Computed values

Al3Pt2 in P-3m1, (0001) plane strained biaxially by -3% by PBEsol (remark: doubtful) -> Drude plasma energy (along c) 4.423 eV
Al4Cu in I4/mmm by PBEsol (remark: doubtful) -> Drude plasma energy (along c) 8.278 eV, resistivity times mean free path, ρλ (along c) 8.439 10⁻¹⁶ Ω m²